Calculated properties

Crystal & Symmetry & System & Method & Remark & Result \\
\hline
Co(VO)2(PO4)2(001) surface & P2_1/c & terminated by O (out of O2P), with O, V, O, OP (out of O2P) and O beneath, from the bulk band edges & r²SCAN+U & - & electron affinity (EA) 7.1 eV \\
GeSi3 & P-4m2 & (101) surface, ending in 2 Si over GeSi, from the bulk band edges & r²SCAN & - & electron affinity (EA) 4.3 eV \\
Mn(100) surface & P4_132 & terminated by 2 Mn, with Mn beneath & r²SCAN & - & surface energy 1.9 J m-2 \\
ordered CdSe0.5S0.5 & P-4m2 & substitutional iron impurity at the cadmium site & r²SCAN+rVV10 with HSE06 band edges & - & ZPL position for hole capture by a center of charge 0 0.94 eV; Franck-Condon shift dFC for capture of a hole by a center of charge 0 0.24 eV; average phonon energy ⟨ħω⟩ for hole trapping at a defect of charge 0 28 meV; HR factor S, lower limit (h⁺ capture, charge state 0) 8.4; classical NMP hole-capture barrier (initial charge state 0) 0.52 eV; Eem (radiative h⁺ capture, initial charge 0) 0.70 eV \\
Zn3BeO4(100) surface & Pmn2_1 & O-terminated, with 2 Zn beneath and, on the other side, ZnBeO2-terminated, with O beneath & r²SCAN & - & surface energy averaged over both terminations 1.20 J m-2; average isotropic surface stress (positive = tensile) -0.5 N/m \\
AlTi4N3 & P63/mmc & dilute Cu solute & r²SCAN & it replaces Al & dissolution energy at saturation 0.65 eV; volume change ΔV -1.0 Å³ per solute atom \\
ordered Cd0.5Zn0.5Te & P-4m2 & neutral vacant cadmium site, Cd-rich chemical potentials & r²SCAN+rVV10 & - & E_f 2.6 eV \\
Cu2InBSe4(101) surface & I-4 & Se-terminated, with B beneath, from the bulk band edges & r²SCAN & - & electron affinity (EA) 4.4 eV \\
C4H8Li2O8 & P-1 & - & r²SCAN+rVV10 with HSE06 band edges & only lower bounds & n-type doping limit below the CBM 2.16 eV \\
V4SiC2 & Cmcm & neutral vacant vanadium site, Wyckoff 4c, x = 0, y = 0.42, z = 0.25, vanadium-rich & r²SCAN & - & E_f 2.5 eV \\
U2SbN2(103) surface & I4/mmm & N-terminated, with U2Sb beneath & r²SCAN & - & mean in-plane tensile surface stress 1.9 N/m \\
DyAgPb(10-12) surface & P6_3mc & terminated by half a layer of Ag, with Pb beneath & r²SCAN & - & surface energy averaged over both terminations 1.04 J m-2; average isotropic surface stress (positive = tensile) 0.8 N/m \\
Si & - & carbon substitutional adjacent to a gold substitutional & r²SCAN & - & transition level ε(1+/0) measured from the VBM 0.10 eV; transition level ε(0/1−) measured from the VBM 0.42 eV \\
CaLaBi6(001) surface & P4/mmm & terminated by half a layer of Bi, with CaBi beneath & r²SCAN+rVV10 & - & vacuum work function 4.2 eV \\
Nb4FeSi(100) surface & P4/mcc & Si-terminated, with Nb beneath & r²SCAN & - & vacuum work function 4.6 eV \\
La6N3SeS2(11-2) surface & C2/m & terminated by 3 La, with N3SeS2 beneath & r²SCAN & - & mean in-plane tensile surface stress 1.4 N/m \\
ceria (CeO2) & - & substitutional scandium impurity at the cerium site & HSE06 & the host may rearrange around Sc_Ce(+1) & total magnetization for charge state q = +1 2 Bohr magnetons \\
Ta2C & Pnma & (100) surface, ending in Ta over C & r²SCAN & - & mean in-plane tensile surface stress 2.0 N/m \\
IrPS & P2_13 & interstitial hydrogen atom & r²SCAN with HSE06 band edges & - & transition level ε(1+/1−) measured from the VBM 1.85 eV; transition level ε(1+/1−) measured down from the CBM 0.86 eV \\
Ba4Sc3O10 & I4/mmm & - & r²SCAN & - & average volume per atom 15 Å3/atom \\
CuCd2GaSe4 & I-42m & - & r²SCAN+rVV10 & - & E_above_hull 21 meV/atom; cohesive energy per atom 3.20 eV per atom; mass per unit volume 5.64 g/cm^3 \\
SrSiO3(001) surface & P2_12_12_1 & O-terminated, with Sr beneath, from the bulk band edges & HSE06 & - & electron affinity (EA) 0.3 eV \\
NaCa2IO6 & P21/c & O vacancy, site 4e at 0.18 0.17 0.45 & r²SCAN with HSE06 band edges & further charges may be stable & unpaired electron number in the q = +2 state 0.00; unpaired electron number in the q = +1 state 1; unpaired electron number in the q = 0 state 0.00 \\
Ti2In2N(10-11) surface & R-3m & Ti-terminated, with N beneath & r²SCAN & - & vacuum work function 3.4 eV \\
hexagonal La2O3 & P-3m1 & interstitial hydrogen atom adjacent to a substitutional zirconium impurity at the lanthanum site & HSE06 & - & pairing energy for Zr_{La}^{1+} + H_{i}^{1+} → (Zr_{La}–H_{i})^{2+} (isolated defects minus complex) 0.43 eV; pairing energy for Zr_{La}^{1+} + H_{i}^{1-} → (Zr_{La}–H_{i})^{0} (isolated defects minus complex) 0.40 eV; pairing energy for Zr_{La}^{1-} + H_{i}^{1-} → (Zr_{La}–H_{i})^{2-} (isolated defects minus complex) 0.20 eV \\
LiInW2O8 & C2/c & (010) surface, ending in 4 O over In & r²SCAN & - & surface energy 0.6 J m-2 \\
SrGa2O4 & P2_1/c & substitutional nitrogen impurity at the oxygen site, on the 4e position, fractional coordinates 0.45, 0.14, 0.47 & r²SCAN with HSE06 band edges & - & ZPL position for hole capture by a center of charge -1 2.98 eV; Franck-Condon shift dFC for capture of a hole by a center of charge -1 1.62 eV; average phonon energy ⟨ħω⟩ for hole trapping at a defect of charge -1 40 meV; HR factor S, lower limit (h⁺ capture, charge state -1) 40.2; classical NMP hole-capture barrier (initial charge state -1) 0.28 eV; Eem (radiative h⁺ capture, initial charge -1) 1.36 eV \\
BaSr3Ti4O12 & P4/mmm & O migration by the vacancy mechanism, charge: -2, path: the easiest that leads in all three directions & r²SCAN on a learned potential's paths & - & energy barrier for 3D migration 1.11 eV \\
beta-Ga2O3 & C2/m & substitutional nitrogen impurity at the oxygen site adjacent to a substitutional beryllium impurity at the gallium site & PBE0 & - & pairing energy for Be_{Ga}^{1-} + N_{O}^{0} → (Be_{Ga}–N_{O})^{1-} (isolated defects minus complex) -0.10 eV; pairing energy for Be_{Ga}^{1-} + N_{O}^{1-} → (Be_{Ga}–N_{O})^{2-} (isolated defects minus complex) -0.95 eV \\
4H-SiC & P6_3mc & interstitial hydrogen atom adjacent to a substitutional vanadium impurity at the silicon site & HSE06 & shallow levels aren't counted & most positive stable charge state 2 e; minimum stable defect charge q -2 e \\
K3AsS4(010) surface & Pnma & K-terminated, with S beneath & r²SCAN+rVV10 & - & mean in-plane tensile surface stress 0.2 N/m \\
Cu2MgSiS4 & Pmn2_1 & substitutional nitrogen impurity at the sulfur site, at (0, 0.7, 0.34), Wyckoff 2a & r²SCAN with HSE06 band edges & further charges may be stable & transition level ε(0/1−) measured from the VBM 0.77 eV; transition level ε(0/1−) measured down from the CBM 2.30 eV \\